Relaxed structures from a DFT study of CH2NCH adsorbed on Si-terminated IrSi(011) (axes b < a < c) precovered with 7.6 Si per nm²

They can include metastable forms and reference structures, such as a clean host or a free molecule. Learned potentials proposed many of the starting structures, and made any amorphous part.

A slab (C2H3Ir48NSi60), relaxed in rev-vdW-DF2 with the first 48 atoms held:
114
Lattice="13.176 0 0 -5.5698 11.9409 0 0 0 25" pbc="T T F"
Si 6.923 2.416 6
Si -0.296 2.818 6
Si 2.237 5.401 6
Si 8.194 5.803 6
Si -2.449 8.386 6
Si 3.507 8.788 6
Si 6.04 11.371 6
Si -1.179 11.774 6
Ir 0.398 0.6 6.788
Ir 4.62 2.107 6.788
Ir 8.888 3.585 6.788
Ir -0.066 5.092 6.788
Ir 4.201 6.571 6.788
Ir 8.423 8.078 6.788
Ir -0.485 9.556 6.788
Ir 3.737 11.063 6.788
Ir 6.696 0.194 7.05
Ir 10.963 1.672 7.05
Ir 2.009 3.179 7.05
Ir 6.277 4.657 7.05
Ir -2.677 6.164 7.05
Ir 1.59 7.643 7.05
Ir 5.812 9.15 7.05
Ir -3.096 10.628 7.05
Si 2.703 0.961 7.837
Si 8.66 1.364 7.837
Si 11.193 3.947 7.837
Si 3.973 4.349 7.837
Si 6.506 6.932 7.837
Si -0.713 7.334 7.837
Si 1.82 9.917 7.837
Si 7.777 10.319 7.837
Si 12.434 0.724 8.916
Si 5.215 1.126 8.916
Si 7.747 3.709 8.916
Si 0.528 4.111 8.916
Si 3.061 6.694 8.916
Si 9.018 7.096 8.916
Si -1.625 9.68 8.916
Si 4.331 10.082 8.916
Ir 10.131 0.415 9.704
Ir 1.222 1.894 9.704
Ir 5.444 3.401 9.704
Ir 9.712 4.879 9.704
Ir 0.758 6.386 9.704
Ir 5.025 7.864 9.704
Ir -3.929 9.371 9.704
Ir 0.339 10.849 9.704
Ir 3.312 0.007 10.033
Ir 7.536 1.525 9.967
Ir -1.372 2.987 10.027
Ir 2.852 4.506 9.989
Ir 7.116 5.974 10.013
Ir -1.835 7.491 9.965
Ir 6.645 10.462 9.999
Ir 2.435 8.966 10.06
Si 9.53 2.648 10.713
Si -1.168 5.283 10.741
Si 4.844 5.644 10.702
Si 0.146 8.626 10.719
Si 2.625 11.273 10.72
Si -4.533 11.604 10.712
Si 3.507 2.302 10.76
Si 7.317 8.26 10.756
Si 0.094 2.037 11.813
Si 6.028 2.493 11.831
Si 8.578 5.008 11.806
Si 1.353 5.485 11.835
Si -3.333 8.485 11.836
Si -0.811 10.981 11.817
Si 5.147 11.441 11.837
Si 3.913 7.999 11.854
Ir 6.731 0.258 12.588
Ir -2.617 6.218 12.577
Ir 2.061 3.26 12.661
Ir 5.846 9.163 12.73
Ir 8.329 2.727 12.791
Ir 3.672 5.719 12.799
Ir -1.056 8.709 12.812
Ir 7.43 11.671 12.785
Ir 4.1 1.265 12.919
Ir 11.005 1.725 12.887
Ir -0.583 4.239 12.912
Ir 6.329 4.7 12.857
Ir 7.941 7.225 12.9
Ir 1.611 7.7 12.854
Ir 3.186 10.223 12.865
Ir -3.07 10.687 12.894
Si 1.773 1.002 13.576
Si 10.269 3.995 13.587
Si 5.67 6.901 13.624
Si 0.887 9.968 13.6
Si 9.102 0.514 13.715
Si 4.413 3.502 13.723
Si -0.273 6.468 13.73
Si 8.206 9.462 13.735
Si 5.404 0.183 14.679
Si 0.698 3.19 14.702
Si 9.253 6.163 14.668
Si 2.72 6.811 14.709
Si 4.52 9.558 14.688
Si 12.355 1.045 14.75
Si 7.548 3.948 14.792
Si -1.822 9.961 14.816
Si 7.456 1.447 15.022
Si -1.89 7.456 15.037
Si 2.767 4.4 15.145
Si 6.678 10.549 15.164
N 5.319 7.117 15.48
C 4.099 7.876 15.633
H 6.985 6.181 16.256
C 6.058 6.718 16.466
H 3.859 8.047 16.696
H 5.753 6.923 17.496

A slab (C2H3Ir48NSi60), relaxed in rev-vdW-DF2 with the first 48 atoms held:
114
Lattice="13.176 0 0 -5.5698 11.9409 0 0 0 25" pbc="T T F"
Si 6.923 2.416 6
Si -0.296 2.818 6
Si 2.237 5.401 6
Si 8.194 5.803 6
Si -2.449 8.386 6
Si 3.507 8.788 6
Si 6.04 11.371 6
Si -1.179 11.774 6
Ir 0.398 0.6 6.788
Ir 4.62 2.107 6.788
Ir 8.888 3.585 6.788
Ir -0.066 5.092 6.788
Ir 4.201 6.571 6.788
Ir 8.423 8.078 6.788
Ir -0.485 9.556 6.788
Ir 3.737 11.063 6.788
Ir 6.696 0.194 7.05
Ir 10.963 1.672 7.05
Ir 2.009 3.179 7.05
Ir 6.277 4.657 7.05
Ir -2.677 6.164 7.05
Ir 1.59 7.643 7.05
Ir 5.812 9.15 7.05
Ir -3.096 10.628 7.05
Si 2.703 0.961 7.837
Si 8.66 1.364 7.837
Si 11.193 3.947 7.837
Si 3.973 4.349 7.837
Si 6.506 6.932 7.837
Si -0.713 7.334 7.837
Si 1.82 9.917 7.837
Si 7.777 10.319 7.837
Si 12.434 0.724 8.916
Si 5.215 1.126 8.916
Si 7.747 3.709 8.916
Si 0.528 4.111 8.916
Si 3.061 6.694 8.916
Si 9.018 7.096 8.916
Si -1.625 9.68 8.916
Si 4.331 10.082 8.916
Ir 10.131 0.415 9.704
Ir 1.222 1.894 9.704
Ir 5.444 3.401 9.704
Ir 9.712 4.879 9.704
Ir 0.758 6.386 9.704
Ir 5.025 7.864 9.704
Ir -3.929 9.371 9.704
Ir 0.339 10.849 9.704
Ir 3.303 0.003 10.018
Ir 7.541 1.521 9.965
Ir -1.36 3.005 10.023
Ir 2.845 4.499 9.992
Ir 7.12 5.979 10.024
Ir -1.836 7.491 9.975
Ir 2.43 8.96 10.027
Ir 6.653 10.468 9.971
Si 3.511 2.296 10.748
Si 9.527 2.658 10.716
Si -1.175 5.293 10.748
Si 4.847 5.633 10.702
Si 0.155 8.619 10.721
Si 2.637 11.256 10.742
Si 7.314 8.272 10.759
Si -4.562 11.619 10.773
Si 6.077 2.528 11.83
Si 8.591 5.036 11.826
Si 1.345 5.501 11.839
Si 3.902 8.017 11.807
Si -3.338 8.473 11.831
Si -0.787 10.998 11.802
Si 5.185 11.445 11.817
Si 0.151 2.06 11.883
Ir 6.771 0.258 12.585
Ir -2.631 6.253 12.645
Ir 11.01 1.758 12.694
Ir 2.083 3.248 12.732
Ir 5.881 9.253 12.672
Ir 3.644 5.717 12.768
Ir -1.05 8.73 12.804
Ir -3.059 10.708 12.829
Ir 4.182 1.287 12.888
Ir 8.355 2.724 12.85
Ir -0.58 4.313 12.929
Ir 6.341 4.732 12.87
Ir 7.913 7.266 12.927
Ir 1.634 7.719 12.89
Ir 3.23 10.219 12.903
Ir 7.477 11.762 12.952
Si 1.957 1.003 13.638
Si 10.301 3.993 13.581
Si 5.588 6.971 13.566
Si 0.903 9.99 13.588
Si 4.439 3.524 13.716
Si 8.218 9.507 13.718
Si 9.151 0.488 13.793
Si -0.262 6.538 13.753
Si 5.435 0.191 14.681
Si 11.493 0.647 14.74
Si 0.82 3.659 14.7
Si 9.2 6.209 14.703
Si 2.987 7.007 14.735
Si 4.431 9.078 14.679
Si 7.597 4.032 14.798
Si -1.839 9.985 14.784
Si 7.463 1.52 15.04
Si -1.911 7.475 15.068
Si 6.465 10.25 15.122
Si 2.97 4.608 15.231
C 1.133 1.035 15.291
N 0.397 2.111 15.6
H 0.98 0.128 15.897
C 12.247 1.812 16.143
H 11.659 2.729 16.294
H 12.331 1.264 17.096

A slab (C2H3Ir48NSi60), relaxed in rev-vdW-DF2 with the first 48 atoms held:
114
Lattice="13.176 0 0 -5.5698 11.9409 0 0 0 25" pbc="T T F"
Si 6.923 2.416 6
Si -0.296 2.818 6
Si 2.237 5.401 6
Si 8.194 5.803 6
Si -2.449 8.386 6
Si 3.507 8.788 6
Si 6.04 11.371 6
Si -1.179 11.774 6
Ir 0.398 0.6 6.788
Ir 4.62 2.107 6.788
Ir 8.888 3.585 6.788
Ir -0.066 5.092 6.788
Ir 4.201 6.571 6.788
Ir 8.423 8.078 6.788
Ir -0.485 9.556 6.788
Ir 3.737 11.063 6.788
Ir 6.696 0.194 7.05
Ir 10.963 1.672 7.05
Ir 2.009 3.179 7.05
Ir 6.277 4.657 7.05
Ir -2.677 6.164 7.05
Ir 1.59 7.643 7.05
Ir 5.812 9.15 7.05
Ir -3.096 10.628 7.05
Si 2.703 0.961 7.837
Si 8.66 1.364 7.837
Si 11.193 3.947 7.837
Si 3.973 4.349 7.837
Si 6.506 6.932 7.837
Si -0.713 7.334 7.837
Si 1.82 9.917 7.837
Si 7.777 10.319 7.837
Si 12.434 0.724 8.916
Si 5.215 1.126 8.916
Si 7.747 3.709 8.916
Si 0.528 4.111 8.916
Si 3.061 6.694 8.916
Si 9.018 7.096 8.916
Si -1.625 9.68 8.916
Si 4.331 10.082 8.916
Ir 10.131 0.415 9.704
Ir 1.222 1.894 9.704
Ir 5.444 3.401 9.704
Ir 9.712 4.879 9.704
Ir 0.758 6.386 9.704
Ir 5.025 7.864 9.704
Ir -3.929 9.371 9.704
Ir 0.339 10.849 9.704
Ir 3.312 0.001 10.028
Ir 7.535 1.517 9.988
Ir -1.372 2.988 10.014
Ir 2.85 4.506 9.961
Ir -1.844 7.481 9.989
Ir 2.431 8.961 10.024
Ir 6.652 10.475 9.973
Ir 7.126 5.983 10.077
Si 3.507 2.301 10.737
Si 9.531 2.658 10.702
Si 4.833 5.64 10.716
Si 7.315 8.292 10.731
Si 0.156 8.616 10.705
Si -4.53 11.601 10.725
Si -1.177 5.278 10.751
Si 2.626 11.254 10.755
Si 0.078 2.023 11.808
Si 6.028 2.485 11.827
Si 1.344 5.498 11.839
Si 3.89 8.005 11.819
Si -3.333 8.465 11.82
Si -0.792 10.994 11.805
Si 5.16 11.441 11.831
Si 8.603 4.982 11.879
Ir 2.052 3.236 12.577
Ir 5.865 9.211 12.64
Ir 6.746 0.266 12.661
Ir -2.661 6.165 12.702
Ir 11.003 1.728 12.836
Ir 8.33 2.711 12.78
Ir 3.627 5.713 12.805
Ir 7.905 7.228 12.811
Ir -1.053 8.689 12.777
Ir 7.445 11.68 12.812
Ir 4.095 1.261 12.905
Ir -0.57 4.253 12.901
Ir 6.286 4.691 12.855
Ir 1.622 7.702 12.877
Ir 3.229 10.218 12.911
Ir -3.048 10.691 12.893
Si 1.765 1.021 13.593
Si 5.59 6.959 13.561
Si 0.908 9.955 13.556
Si 9.101 0.52 13.686
Si 4.387 3.478 13.739
Si 10.324 3.937 13.695
Si -0.319 6.508 13.705
Si 8.265 9.447 13.783
Si 5.366 0.186 14.687
Si 0.727 3.187 14.672
Si 7.224 3.589 14.716
Si 9.493 7.075 14.66
Si 4.503 9.148 14.701
Si -1.609 10.09 14.703
Si 12.229 1.012 14.783
Si 2.879 6.975 14.792
Si 2.77 4.477 15.043
Si 6.569 10.414 15.03
Si 7.432 1.256 15.197
Si -1.554 7.806 15.357
C 9.853 4.068 15.553
N 8.485 4.608 15.628
C 8.32 5.927 15.594
H 7.298 6.276 15.778
H 9.846 3.057 15.994
H 10.534 4.709 16.137

A slab (C2H3Ir48NSi60), relaxed in rev-vdW-DF2 with the first 48 atoms held:
114
Lattice="13.176 0 0 -5.5698 11.9409 0 0 0 25" pbc="T T F"
Si 6.923 2.416 6
Si -0.296 2.818 6
Si 2.237 5.401 6
Si 8.194 5.803 6
Si -2.449 8.386 6
Si 3.507 8.788 6
Si 6.04 11.371 6
Si -1.179 11.774 6
Ir 0.398 0.6 6.788
Ir 4.62 2.107 6.788
Ir 8.888 3.585 6.788
Ir -0.066 5.092 6.788
Ir 4.201 6.571 6.788
Ir 8.423 8.078 6.788
Ir -0.485 9.556 6.788
Ir 3.737 11.063 6.788
Ir 6.696 0.194 7.05
Ir 10.963 1.672 7.05
Ir 2.009 3.179 7.05
Ir 6.277 4.657 7.05
Ir -2.677 6.164 7.05
Ir 1.59 7.643 7.05
Ir 5.812 9.15 7.05
Ir -3.096 10.628 7.05
Si 2.703 0.961 7.837
Si 8.66 1.364 7.837
Si 11.193 3.947 7.837
Si 3.973 4.349 7.837
Si 6.506 6.932 7.837
Si -0.713 7.334 7.837
Si 1.82 9.917 7.837
Si 7.777 10.319 7.837
Si 12.434 0.724 8.916
Si 5.215 1.126 8.916
Si 7.747 3.709 8.916
Si 0.528 4.111 8.916
Si 3.061 6.694 8.916
Si 9.018 7.096 8.916
Si -1.625 9.68 8.916
Si 4.331 10.082 8.916
Ir 10.131 0.415 9.704
Ir 1.222 1.894 9.704
Ir 5.444 3.401 9.704
Ir 9.712 4.879 9.704
Ir 0.758 6.386 9.704
Ir 5.025 7.864 9.704
Ir -3.929 9.371 9.704
Ir 0.339 10.849 9.704
Ir 3.316 0 10.009
Ir 7.538 1.525 9.972
Ir 2.844 4.495 9.974
Ir 7.119 5.976 10.03
Ir -1.835 7.49 9.976
Ir 2.426 8.962 10.029
Ir 6.641 10.464 9.963
Ir -1.367 3.001 10.077
Si 3.53 2.283 10.749
Si 9.528 2.649 10.733
Si 4.837 5.631 10.704
Si 7.315 8.272 10.746
Si 0.152 8.624 10.726
Si 2.615 11.265 10.744
Si -4.524 11.604 10.67
Si -1.171 5.298 10.762
Si 8.595 5.014 11.822
Si 1.348 5.488 11.829
Si 3.881 8.018 11.8
Si -3.321 8.482 11.835
Si -0.803 11.012 11.818
Si 5.128 11.487 11.838
Si 0.069 1.987 11.853
Si 6.029 2.521 11.853
Ir 6.737 0.279 12.615
Ir 2.015 3.153 12.592
Ir -2.612 6.236 12.636
Ir 5.84 9.202 12.636
Ir 7.409 11.594 12.685
Ir 8.328 2.743 12.819
Ir 3.624 5.703 12.783
Ir -1.046 8.721 12.812
Ir -0.554 4.274 12.922
Ir 6.314 4.729 12.87
Ir 7.925 7.23 12.893
Ir 1.642 7.731 12.897
Ir 3.216 10.253 12.911
Ir -3.054 10.71 12.883
Ir 4.102 1.288 12.954
Ir 11.022 1.752 12.962
Si 5.599 6.977 13.531
Si 10.291 4.001 13.621
Si 0.885 9.996 13.589
Si 1.746 0.974 13.662
Si 4.362 3.544 13.719
Si 8.229 9.462 13.689
Si 9.106 0.521 13.766
Si -0.247 6.516 13.764
Si 1.135 3.957 14.607
Si 5.405 0.223 14.7
Si 12.222 0.701 14.694
Si 9.205 6.194 14.699
Si 3.104 7.141 14.692
Si 4.496 9.19 14.685
Si 7.558 4.01 14.799
Si -1.815 9.983 14.802
Si 7.464 1.502 15.05
Si -1.909 7.467 15.05
Si 6.579 10.278 15.131
C 0.82 1.259 15.361
Si 3.168 4.885 15.372
N 0.897 2.589 15.892
H 1.102 0.514 16.126
C 0.829 2.845 17.163
H 0.898 3.881 17.5
H 0.711 2.034 17.884

A slab (C2H3Ir48NSi60), relaxed in rev-vdW-DF2 with the first 48 atoms held:
114
Lattice="13.176 0 0 -5.5698 11.9409 0 0 0 25" pbc="T T F"
Si 6.923 2.416 6
Si -0.296 2.818 6
Si 2.237 5.401 6
Si 8.194 5.803 6
Si -2.449 8.386 6
Si 3.507 8.788 6
Si 6.04 11.371 6
Si -1.179 11.774 6
Ir 0.398 0.6 6.788
Ir 4.62 2.107 6.788
Ir 8.888 3.585 6.788
Ir -0.066 5.092 6.788
Ir 4.201 6.571 6.788
Ir 8.423 8.078 6.788
Ir -0.485 9.556 6.788
Ir 3.737 11.063 6.788
Ir 6.696 0.194 7.05
Ir 10.963 1.672 7.05
Ir 2.009 3.179 7.05
Ir 6.277 4.657 7.05
Ir -2.677 6.164 7.05
Ir 1.59 7.643 7.05
Ir 5.812 9.15 7.05
Ir -3.096 10.628 7.05
Si 2.703 0.961 7.837
Si 8.66 1.364 7.837
Si 11.193 3.947 7.837
Si 3.973 4.349 7.837
Si 6.506 6.932 7.837
Si -0.713 7.334 7.837
Si 1.82 9.917 7.837
Si 7.777 10.319 7.837
Si 12.434 0.724 8.916
Si 5.215 1.126 8.916
Si 7.747 3.709 8.916
Si 0.528 4.111 8.916
Si 3.061 6.694 8.916
Si 9.018 7.096 8.916
Si -1.625 9.68 8.916
Si 4.331 10.082 8.916
Ir 10.131 0.415 9.704
Ir 1.222 1.894 9.704
Ir 5.444 3.401 9.704
Ir 9.712 4.879 9.704
Ir 0.758 6.386 9.704
Ir 5.025 7.864 9.704
Ir -3.929 9.371 9.704
Ir 0.339 10.849 9.704
Ir 3.316 0.008 10.023
Ir 7.538 1.521 9.97
Ir -1.375 2.988 10.025
Ir 2.849 4.504 9.989
Ir 7.114 5.973 10.015
Ir -1.832 7.491 9.968
Ir 2.443 8.975 10.032
Ir 6.646 10.469 9.992
Si 9.527 2.65 10.725
Si 4.837 5.648 10.727
Si 0.156 8.623 10.723
Si 2.628 11.267 10.745
Si -4.53 11.604 10.7
Si 3.511 2.302 10.752
Si -1.177 5.284 10.755
Si 7.311 8.266 10.754
Si 0.086 2.049 11.805
Si 6.045 2.504 11.829
Si 8.579 5.033 11.809
Si 1.346 5.467 11.818
Si -3.323 8.481 11.838
Si -0.791 10.993 11.822
Si 5.15 11.474 11.837
Si 3.935 8.007 11.878
Ir 6.744 0.276 12.626
Ir -2.623 6.234 12.594
Ir 2.059 3.248 12.665
Ir 1.631 7.731 12.701
Ir 5.842 9.177 12.709
Ir 8.328 2.756 12.808
Ir 6.316 4.731 12.847
Ir 3.646 5.729 12.82
Ir -1.03 8.694 12.845
Ir 7.433 11.67 12.767
Ir 4.109 1.272 12.906
Ir 11.018 1.76 12.902
Ir -0.57 4.276 12.932
Ir 7.924 7.244 12.903
Ir 3.246 10.3 12.913
Ir -3.051 10.687 12.86
Si 1.784 0.988 13.546
Si 10.271 4.026 13.597
Si 0.932 9.966 13.555
Si 4.415 3.517 13.677
Si 5.629 6.926 13.7
Si 8.201 9.488 13.705
Si 9.12 0.572 13.765
Si -0.192 6.473 13.832
Si 5.393 0.222 14.688
Si 12.425 1.077 14.718
Si 0.654 3.125 14.692
Si 9.216 6.178 14.679
Si 2.243 6.473 14.697
Si 4.758 9.83 14.713
Si 7.539 4.01 14.791
Si -1.798 9.994 14.791
Si -1.916 7.484 15.029
Si 7.447 1.501 15.051
Si 2.725 4.194 15.181
Si 6.89 10.696 15.312
C 5.283 7.216 15.575
C 2.981 7.958 15.598
N 4.264 8.263 15.649
H 2.312 8.823 15.695
H 4.944 6.309 16.101
H 6.201 7.597 16.053

A slab (Ir48Si60), relaxed in rev-vdW-DF2 with the first 48 atoms held:
108
Lattice="13.176 0 0 -5.5698 11.9409 0 0 0 25" pbc="T T F"
Si 6.923 2.416 6
Si -0.296 2.818 6
Si 2.237 5.401 6
Si 8.194 5.803 6
Si -2.449 8.386 6
Si 3.507 8.788 6
Si 6.04 11.371 6
Si -1.179 11.774 6
Ir 0.398 0.6 6.788
Ir 4.62 2.107 6.788
Ir 8.888 3.585 6.788
Ir -0.066 5.092 6.788
Ir 4.201 6.571 6.788
Ir 8.423 8.078 6.788
Ir -0.485 9.556 6.788
Ir 3.737 11.063 6.788
Ir 6.696 0.194 7.05
Ir 10.963 1.672 7.05
Ir 2.009 3.179 7.05
Ir 6.277 4.657 7.05
Ir -2.677 6.164 7.05
Ir 1.59 7.643 7.05
Ir 5.812 9.15 7.05
Ir -3.096 10.628 7.05
Si 2.703 0.961 7.837
Si 8.66 1.364 7.837
Si 11.193 3.947 7.837
Si 3.973 4.349 7.837
Si 6.506 6.932 7.837
Si -0.713 7.334 7.837
Si 1.82 9.917 7.837
Si 7.777 10.319 7.837
Si 12.434 0.724 8.916
Si 5.215 1.126 8.916
Si 7.747 3.709 8.916
Si 0.528 4.111 8.916
Si 3.061 6.694 8.916
Si 9.018 7.096 8.916
Si -1.625 9.68 8.916
Si 4.331 10.082 8.916
Ir 10.131 0.415 9.704
Ir 1.222 1.894 9.704
Ir 5.444 3.401 9.704
Ir 9.712 4.879 9.704
Ir 0.758 6.386 9.704
Ir 5.025 7.864 9.704
Ir -3.929 9.371 9.704
Ir 0.339 10.849 9.704
Ir 7.534 1.518 9.953
Ir -1.38 2.982 10.029
Ir 2.848 4.503 9.954
Ir 7.109 5.967 10.029
Ir -1.839 7.488 9.953
Ir 2.423 8.953 10.03
Ir 6.651 10.474 9.953
Ir -2.264 11.938 10.029
Si 3.522 2.298 10.725
Si 9.515 2.64 10.728
Si -1.164 5.282 10.725
Si 4.829 5.625 10.729
Si 7.325 8.268 10.725
Si 0.142 8.611 10.727
Si 2.639 11.253 10.725
Si -4.544 11.596 10.729
Si 0.06 1.998 11.81
Si 6.029 2.493 11.831
Si 8.548 4.982 11.81
Si 1.343 5.478 11.831
Si 3.862 7.966 11.81
Si -3.344 8.463 11.831
Si -0.825 10.952 11.81
Si 5.146 11.448 11.831
Ir 6.743 0.232 12.54
Ir 2.058 3.218 12.542
Ir -2.629 6.202 12.54
Ir 5.861 9.188 12.539
Ir 8.311 2.733 12.827
Ir 3.626 5.719 12.827
Ir -1.061 8.704 12.826
Ir 7.429 11.689 12.827
Ir 4.088 1.219 12.869
Ir 10.968 1.704 12.885
Ir -0.597 4.204 12.87
Ir 6.281 4.689 12.888
Ir 7.892 7.189 12.87
Ir 1.594 7.675 12.885
Ir 3.206 10.173 12.868
Ir -3.091 10.659 12.887
Si 1.776 1.005 13.594
Si 10.266 3.991 13.592
Si 5.579 6.976 13.594
Si 0.893 9.962 13.592
Si 9.092 0.457 13.734
Si 4.406 3.442 13.736
Si -0.282 6.428 13.734
Si 8.209 9.413 13.736
Si 5.403 0.158 14.635
Si 0.715 3.138 14.637
Si 9.206 6.127 14.636
Si 4.518 9.108 14.635
Si 12.191 0.995 14.829
Si 7.51 3.981 14.829
Si 2.817 6.965 14.829
Si -1.863 9.952 14.828
Si 7.433 1.448 14.983
Si 2.742 4.431 14.98
Si -1.942 7.419 14.983
Si 6.544 10.402 14.979
